Calculated properties

We ran HSE on iron in an interstitial position (Fe_i) in cubic carbon [Fd-3m, cubic] (remark: a lower state may be missing; this method missed its lab check on levels) and found that its emission width at 300 K (hole capture at charge -1) is 0.27 eV.

We ran rev-vdW-DF2 on an adlayer of CH3O on Mo(321) (1.11 nm² cell) (remark: the surface itself rearranges; at best metastable in rev-vdW-DF2; a forced packing, past saturation) and found that its work function (14.4 per nm²) is 2.88 eV and its mean Bader charge per adsorbate (14.4 per nm²) is -0.61 e.

We ran r2SCAN+rVV10 on one Y atom on free-standing monolayer 1H-MoS2 with O in place of one S of the upper face (at the transition state for passing through) and found that its shortest Y-Mo distance is 2.50 Å and its deformation energy of the sheet is 8.45 eV.

We ran HSE06 on r2SCAN geometries on an O atom (neighbours In at 2.13 Å (which has 5 O), In at 2.16 Å (6 O), In at 2.20 Å (4 O), In at 2.32 Å (5 O); 3.13 Å from the defect) at an O vacancy (charge +1; the missing O was bonded to 3 In and 1 Zn; nearest metals Zn at 1.9 Å, In at 2.1 Å, In at 2.6 Å, In at 2.6 Å and In at 3.2 Å) in amorphous In-Ga-Zn oxide (In:Ga:Zn = 2:1:3) (remark: a learned potential made the glass; it may ionize in a larger cell; this form is never the stable one in HSE06) and found that its net s spin on the atom (in its PAW sphere) is 0.007 electrons and its net p spin on the atom (in its PAW sphere) is 0.048 electrons.

We ran r2SCAN-D4//ωB97X-D3(BJ) on the gas-phase dissociative electron attachment e⁻ + ZrCl3(O2CH) → ZrCl3 + O2CH⁻ (remark: not checked against measurements) and found that its thermochemical threshold energy at 0 K is 1.80 eV.

When the gas-phase reaction Ti(vinyl)Cl3 → TiHCl3 + C2H2 is calculated with ωB97M(2)//PBE0-D3(BJ) (remark: not checked against measurements), the reaction enthalpy at 298 K is 189.2 kJ/mol.

When HF-induced Si–H bond breaking in the SiGe model cluster Si(GeH3)(SiH3)(OH)–H in water (3 extra explicit H2O, [etchant] = 1 M, associative pathway) is calculated with r2SCAN-D4/SMD//B3LYP-D4 (remark: this method missed its lab check; the change with temperature is unreliable), the log10 of the Eyring rate per bond in s⁻¹ (80 °C, 1 mol/L of etchant) is 3.5.

We ran CCSD(T)//ωB97X-D3(BJ) on the gas-phase DEA reaction SiHF3 + e⁻ → SiHF2 + F⁻ (remark: not checked against measurements) and found that its thermochemical threshold energy at 0 K is 3.72 eV.

When a C atom (in C2H5; bonded to 2 H and C, and to Si of the surface) of reacted GaEt3 (split into C4H10Ga (on O) and C2H5 (on Si)) on dried non-crystalline SiO2 with strained, surface-exposed Si and free OH at an areal density of 1.4 nm⁻² (θ = 0.69 nm⁻²) is calculated with r2SCAN+rVV10 (remark: one small patch, and a learned potential made the glass; the surface is metastable, as it has a lower form; other products may be lower), the shortest bond length C-H is 1.09 Å, the longest bond length C-H is 1.10 Å, the bond length C-C is 1.53 Å, the bond length C-Si (to the surface) is 1.85 Å and the height above the adsorbate-free surface's top heavy atom is 0.2 Å.

We ran r2SCAN+rVV10 on Ir single atom on pristine 1H-phase MoSe2 monolayer, free-standing (remark: this method missed its lab check) and found that its binding energy (at its deepest site, against the free atom, positive if bound) is 2.97 eV, its energy relative to the free atom (at the transition state for passing through) is -1.81 eV, its energy relative to bulk Ir (at its deepest site) is 4.61 eV and its energy relative to bulk Ir (at the transition state for passing through) is 5.77 eV.

When a Si DB backed by three Si atoms near the Si(001)/Si2N2O interface (1.0 Å into the Si from interface 2, total charge 0, reaction: Si-H + HF → Si-F + H2) is calculated with r2SCAN + transition-state theory with a kT/h prefactor (remark: one path at one site in one model; the bonds that change differ from those named; not checked against measurements), the log10 of the zero-point-corrected forward rate per second (at 125 °C) is -5.4, the log10 of the zero-point-corrected forward rate per second (at 400 °C) is 2.3, the log10 of the zero-point-corrected reverse rate per second (at 125 °C) is -13.3 and the log10 of the zero-point-corrected reverse rate per second (at 400 °C) is -2.4.

We ran rev-vdW-DF2//r2SCAN+rVV10 on the reaction O-H* + Ru(EtCp)(NC4H4) → O-Ru(EtCp)* + pyrrole (Ru(EtCp)(NC4H4) = (ethylcyclopentadienyl)(pyrrolyl)ruthenium) on amorphous HfO2 with 6.7 OH per nm² (1.19 nm² cell) (remark: not checked against measurements; one patch of a glass that a learned potential made) and found that its reaction energy (from the separated reactants to the adsorbed products) is -0.10 eV, its reaction energy (from the separated reactants to the separated products) is 0.50 eV, its reaction energy (from the separated reactants to the separated products, with the surface annealed) is 0.41 eV and its desorption energy of the gaseous product is 0.60 eV.

When the reaction NH3* → NH2* + H* on Ru(0001) precovered with 1.9 (Cp) per nm² (1.59 nm² cell) is calculated with optB88-vdW//rev-vdW-DF2 (remark: the same calculation in rev-vdW-DF2 missed its lab check on clean surfaces' barriers; the clean surface's cell may differ in width), the energy of the transition state less that on the clean surface, both relative to the gas is 0.20 eV.

We ran GGA-PBEsol on the band of the Ga-F stretch of F bonded to Ga (3 modes per cell) on GaN(0001), with three F for every four top Ga atoms (1.0 nm² cell) (remark: not checked against measurements; the slab has an unscreened polarization field; rough, from few k-points) and found that its infrared intensity (per cell, summed over both in-plane directions) is 9.2 km/mol.

When a Si atom (bonded to 3 O at 1.61 to 1.64 Å and 1 C at 1.90 Å; 2.4 Å from the defect's centre; 1.2 Å into the amorphous SiO2 from the interface at the C face (000-1) of 4H-SiC) at interstitial C (charge -1; spin moment 1 μB; 1.8 Å into the amorphous SiO2 from the interface at the C face (000-1) of 4H-SiC) in a stack of SiO2 on the polar faces of 4H-SiC is calculated with r2SCAN ΔSCF on HSE06 geometries (remark: atoms' shifts narrowly missed their lab check; one small model of the interface; the mean of any spin-split line; the frozen core made Si's shifts 12% too large in test molecules; includes this model's interface dipole), the core-level Si 2p binding-energy shift (relative to the mean line inside the 4H-SiC without the defect) is 0.69 eV.

We ran r²SCAN on an In atom (bonded to 7 O; 3.71 Å from the defect) at an O vacancy holding one H (charge -1; as H on metal; the missing O was bonded to 2 In and 2 Zn; nearest metals Zn at 1.8 Å, Zn at 1.9 Å, In at 2.1 Å, In at 2.5 Å and Zn at 3.6 Å) in amorphous phase of In-Ga-Zn-O with 4:2:3 cation stoichiometry (remark: not checked against measurements; a learned potential made the glass; it may ionize in a larger cell; metals trap two of the electrons, and in HSE06 such forms are almost never as stable as charge +1; without the cell's charged background, about 0.2 eV higher per unit of positive charge; with the core hole its sign may differ) and found that its initial-state In 1s binding-energy shift (relative to its element's mean in the defect-free film) is 0.68 eV and its initial-state In 1s binding-energy shift (relative to the same atom without the defect) is -0.02 eV.

When an O atom (bonded to 2 In and 2 Zn at 1.97 to 2.19 Å) in a-InZnO (In:Zn = 2:1) (pristine structure from quench run 2) is calculated with r²SCAN (remark: such values missed their lab check; a learned potential made the glass), the quadrupole coupling C_Q of ¹⁷O is 3.33 MHz and the field-gradient asymmetry η is 0.24.

We ran r²SCAN on an O vacancy (charge +1; the missing O was bonded to 3 Ga; nearest metals Ga at 1.8 Å, Ga at 1.8 Å, Ga at 2.6 Å, Ga at 3.5 Å and Ga at 3.5 Å) in a-GaZnO (Ga:Zn = 2:1) (remark: not checked against measurements; a learned potential made the glass; this form is never the stable one in HSE06) and found that its standard deviation of the whole ESR pattern from In, Ga and H hyperfine splittings is 97.1 mT, its standard deviation of the whole ESR pattern from In, Ga and H hyperfine splittings (without the nucleus that adds most) is 10.3 mT and its participation ratio of the spin (as a share of a cell of about 170 atoms) is 0.031.

When a full inhibitor layer of acetic acid (bound by AcOH + OH* → C2H3O2* + H2O) on amorphous MoO3 with an OH density of 4.1 nm⁻², as a model of native Mo oxide (in-plane cell area 1.46 nm², areal density of 4.1 molecules/nm²) is calculated with HSE06-D3(BJ)//r2SCAN+rVV10 (remark: r2SCAN+rVV10 missed its lab check on layers' densities and losses; one patch of a glass that a learned potential made; the full layer is unfavourable at 200 °C and 100 Pa), the mean reaction energy per molecule is 0.26 eV and the reaction energy of putting back the most weakly held molecule is 0.52 eV.

When a substitutional zirconium impurity at the silicon site (Zr_Si) in α-silicon nitride (Wyckoff position 6c, coordinated by 4 N at an average distance of 1.74 Å) is calculated with r2SCAN with HSE06 band edges, the zero phonon line (hole capture at charge -1) is 5.03 eV, the relaxation energy (hole capture at charge -1) is 1.05 eV, the mean phonon energy (hole capture at charge -1) is 85 meV, the lower bound on the Huang Rhys factor (hole capture at charge -1) is 12.4, the classical barrier to nonradiative capture (hole capture at charge -1) is 3.76 eV and the emission width at 300 K (hole capture at charge -1) is 0.73 eV.

When SiC (polytype 3C, space group F-43m, dopant Te, C-site dopant occupancy 3.7%, concentration 1.8×10²¹ cm⁻³) (neutral impurities periodically arranged on sites of -43m symmetry, cell dimensions from r2SCAN for the undoped crystal) is calculated with r²SCAN (remark: not checked against measurements), the mean nearest-neighbor distance of Te is 2.338 Å, the displacement of Te from the lattice site is 0.00 Å and the mean nearest-neighbor distance of the replaced atom in the undoped host is 1.887 Å.

We ran GGA-PBEsol on wurtzite AlN with Sc on 16.7% of the cation sites, with the dopants filling adjacent basal planes in turn (stress-free, Al40Sc8N48 cell, uniform polarization reversal through the layered hexagonal structure) (remark: not checked against measurements) and found that its switching barrier is 128.2 meV per formula unit and its energy of the reversed state relative to the start, with the dopants left in place is -0.1 meV per formula unit.

We ran transition-state theory on optB88-vdW//r2SCAN+rVV10 on the reaction HfCp(NMe2)3 → C11H22HfN3* + H* (by C-H scission; HfCp(NMe2)3 = (cyclopentadienyl)tris(dimethylamido)hafnium) at a full inhibitor layer of 1,3-dimethylimidazol-2-ylidene (bound by IMe → C5H7N2* + ½ H2; 3.4 per nm²), less one molecule per cell, on pristine Cu(111) (1.48 nm² supercell, gas pressure 10 Pa) (remark: not checked against measurements; a higher saddle may lie on the way; a product has no bond to the surface, and might desorb; an unconfirmed saddle; assumes that the H is carried off; the inhibitors move aside, over an unknown barrier; with estimated vibrations) and found that its log10 of the net rate per site in s⁻¹, ignoring competing reactions (150 °C) is -10.4, its log10 of the net rate per site in s⁻¹, ignoring competing reactions (250 °C) is -8.9 and its log10 of the net rate per site in s⁻¹, ignoring competing reactions (350 °C) is -7.8.

We ran GGA-PBEsol on fcc rhodium bicrystal with a Σ5 (310) symmetric tilt boundary, common axis [001] (remark: not checked against measurements) and found that its work of separation is 4.44 J/m².

When a water interstitial (H2O or 2 OH) in amorphous In-Ga-Zn oxide of atomic ratio In:Ga:Zn = 5:1:3 (at a site beside a void where it rests at charge 0 as two hydroxyls, with O bonded to Zn at 1.93 Å, In at 2.14 Å, and O bonded to In at 2.18 Å, Zn at 2.22 Å, In at 2.25 Å) is calculated with r²SCAN (remark: a learned potential made the glass; not checked against measurements, and a related check on crystals missed; one site in one model), the energy as two hydroxyls less that as the whole molecule is -0.32 eV.

When F trapped at a vacancy of Pt in PtAl2 [Fm-3m] (F next to 2 Al, including the vacancy's formation, F taken from HF with release of H2, removed Pt referred to the pure element) is calculated with r2SCAN+rVV10 on rescaled r2SCAN geometries (remark: not checked against measurements), the solution energy (without zero-point energy) is 2.45 eV and the solution energy (with zero-point energy from r2SCAN) is 2.38 eV.

We ran r2SCAN+rVV10 on the reaction O-H* + MoO2Cl2 → O-MoO2Cl* + HCl (first ligand exchange) on rutile SnO2(110), hydroxylated with 4.7 terminal OH/nm² and 4.7 bridging OH/nm² (surface supercell of 1.29 nm²) (remark: sensitive to the slab's thickness) and found that its length of the new Mo-O bond in the product is 1.86 Å.

When the surface step [AlH(acac)]_ads → [AlH]_ads + [acac]_ads on the Al/Ir-terminated (110) facet of IrAl (acac: acetylacetonate) is calculated with r2SCAN+rVV10//rev-vdW-DF2 (remark: this method puts whole depositions too far uphill; a bond is so stretched that an adsorbate may be little more than its pieces), the reaction energy (each species adsorbed separately) is 1.62 eV.

When a free-standing (100) slab, 0.92 nm thick, of cubic zirconium mononitride [Fm-3m, cubic] (thickness 4 ML, temperature 300 K, current direction [001]) is calculated with PBEsol + non-self-consistent spin-orbit coupling on rescaled r2SCAN geometries (remark: not checked against measurements), the ballistic conductance per width (Fermi level shifted by -0.2 eV) is 9.95 G₀/nm, the ballistic conductance per width (Fermi level shifted by -0.1 eV) is 10.9 G₀/nm, the ballistic conductance per width (Fermi level shifted by +0.1 eV) is 11.9 G₀/nm and the ballistic conductance per width (Fermi level shifted by +0.2 eV) is 12.4 G₀/nm.

When Ti(NH)F3 on the N/Ti-terminated (100) surface of TiN is calculated with rev-vdW-DF2, the shortest bond from adsorbate Ti to surface N is 1.91 Å, the shortest bond from adsorbate Ti to surface Ti is 2.81 Å, the shortest bond from adsorbate F to surface Ti is 2.06 Å, the shortest bond from adsorbate N to surface Ti is 2.04 Å, the longest Ti-F bond length within the adsorbate is 2.04 Å and the Ti-N bond length within the adsorbate is 1.84 Å.

When an interstitial H2 molecule in amorphous Ga-Zn oxide (Ga:Zn = 1:1) (mean over sites beside voids) is calculated with HSE06 + transition-state theory with r2SCAN prefactors (remark: a learned potential made the glass; not checked against measurements), the log10 of the lowest-barrier hop's rate per second (charge 0, H2 moves to another place, at 100 °C) is 1.6, the log10 of the lowest-barrier hop's rate per second (charge 0, H2 moves to another place, at 250 °C) is 4.6 and the log10 of the lowest-barrier hop's rate per second (charge 0, H2 moves to another place, at 400 °C) is 6.3.

We ran transition-state theory on r2SCAN-D4//PBE0-D3(BJ) on the gas-phase reaction AlMe3 + HF → AlMe2F + CH4 (remark: not checked against measurements; the reactants first form a complex; the barrier from the reactants' complex may be much higher; at the collision or kT/h limit) and found that its log10 of the rate per molecule in s⁻¹ under 100 Pa of the co-reactant (200 °C) is 7.0.